DFT results

| compound | system | theory | remark | result |
|---|---|---|---|---|
| perovskite SrHfO3 with 1 Zn for Hf and 2 Ta for Hf in 8 formula units | lowest arrangement found, stress-free, space group P-1, pseudocubic axes a ≤ b ≤ c, single domain at 0 K and fixed strain | PBEsol | not checked against measurements | large-signal εr (E ∥ b, ±1 MV/cm) 36.4; ΔPb from 0 to 1 MV/cm (E ∥ b) 3.13 μC cm⁻²; b-axis energy storage density (ESD) at 1 MV/cm 1.56 J/cm³ |
| scandium- and phosphorus-doped TiO₂ anatase (1 Sc and 1 P in place of titanium in 16 formula units) | most stable configuration found, cell and ions fully relaxed, P1 symmetry, ideal anatase axes (a ≤ b), single-domain response at fixed strain, T = 0 K | LDA | the same calculation in r2SCAN+rVV10 missed its lab check; the cell is polar, so this may be a frozen ferroelectric's response | large-signal εr (E ∥ b, ±1 MV/cm) 52.2; electric-field-induced polarisation at 1 MV/cm along the stiffer of +b and −b 4.51 μC cm⁻²; charged energy density for a b-axis field of 1 MV/cm with the dielectrically stiffer polarity 2.22 J/cm³; b-axis polarisation at 1 MV/cm relative to zero field (softer sense) 4.56 μC cm⁻²; energy stored per unit volume in a 1 MV/cm field along the softer of the ±b directions 2.24 J/cm³ |
| NaTaO₃ (perovskite) | (111) film at 0% biaxial strain, space group Pnma, pseudocubic axes a ≤ b ≤ c, single domain at 0 K and fixed strain | PBEsol | the same calculation in r2SCAN+rVV10 missed its lab check; functionals give different space groups; the soft mode is very sensitive to the pseudopotentials | large-signal out-of-plane permittivity over ±1 MV/cm 133; P(1 MV/cm) − P(0) along the film normal 11.71 μC cm⁻²; energy density ∫E dP on charging to 1 MV/cm along the surface normal 5.53 J/cm³ |
| perovskite SrZrO₃ with 1 Zr substituting for Sr and 1 Sr vacancy per 8 formula units | most stable configuration found, relaxed to zero stress, Pmm2, apc ≤ bpc ≤ cpc, single-domain at 0 K, fixed strain | LDA | not checked against measurements; the cell is polar, so this may be a frozen ferroelectric's response | dielectric constant along a between fields of ±1 MV/cm 50.0; field-induced polarization along a at 1 MV/cm 4.33 μC cm⁻²; stored energy density ∫E dP from 0 to 1 MV/cm along a 2.14 J/cm³ |
| 8-formula-unit perovskite SrZrO₃ cell containing 1 Mg and 1 W in place of Zr atoms | lowest-energy arrangement found, stress-free relaxation, SG P1̄, pseudocubic axes chosen so a ≤ b ≤ c, single domain at 0 K with strain fixed | PBEsol | not checked against measurements | large-signal εr (E ∥ b, ±1 MV/cm) 48.6; ΔPb from 0 to 1 MV/cm (E ∥ b) 4.21 μC cm⁻²; b-axis energy storage density (ESD) at 1 MV/cm 2.02 J/cm³ |
| rock-salt MgO with 1 Zr for Mg and 2 Li for Mg in 16 formula units | lowest arrangement found, stress-free, space group Cm, pseudocubic axes a ≤ b ≤ c, single domain at 0 K and fixed strain | PBEsol | not checked against measurements; r2SCAN+rVV10 misses the rise in permittivity seen in real (Be,Mg)O films | large-signal εr (E ∥ b, ±1 MV/cm) 12.8; ΔPb from 0 to 1 MV/cm (E ∥ b) 1.05 μC cm⁻²; b-axis energy storage density (ESD) at 1 MV/cm 0.52 J/cm³ |
| (In + Cl)-doped rutile TiO₂ (16-f.u. cell, 1 Ti replaced with In, 1 O replaced with Cl) | energetically preferred among the configurations studied, no residual stress, space group No. 8 (Cm), a ≤ b (ideal rutile host axes), monodomain at 0 K with strain held fixed | r²SCAN+rVV10 with PBEsol's Born charges and ε∞ | this method missed its lab check; the rutile cell can't hold a distortion that may lower it; the cell is polar, so this may be a frozen ferroelectric's response; undoped rutile TiO2 comes out much too soft | c-axis large-signal dielectric constant κ for a ±1 MV/cm field swing 242; induced dipole moment per unit volume along c in a 1 MV/cm field 21.32 μC cm⁻²; energy storage density at 1 MV/cm along c 8.92 J/cm³ |